Computed values

| crystal | space group | method | mixing energy relative to CsAgO and KAgO in the I4/mmm structure [meV per atom] |
|---|---|---|---|
| Ag$_{2}$KCsO$_{2}$ | Immm | GGA-PBEsol | 18.90 |